First-principles data

DFT-r2SCAN gives ordered Hf0.5Zr0.5Si [P4/mmm] (uniaxial strain ε = +3% along [100]) (remark: without LO-TO splitting) a top zone-centre optical mode of 360 cm-1.
DFT-HSE06 gives RbCN [R3m] (cell parameters taken from KCN) a computed minimum vertical band gap of 7.339 eV and a directionally averaged hole effective mass (harmonic mean) of 2.196 m_e.
DFT-r2SCAN gives Cs2CuTe2 [C2/m] a mean density of states in a window of roughly ±0.2 eV centred on EF of 0.420 states/eV per atom.
LDA+U gives 1T-Sc2CCl2 [P-3m1] a computed band gap of 0.6 eV.